Simulation summary

formula	symmetry	theory	a [angstrom]	observed
B2 nickel monoaluminide	Pm$\bar{3}$m	r²SCAN	2.863	a = 2.881 Å (B2)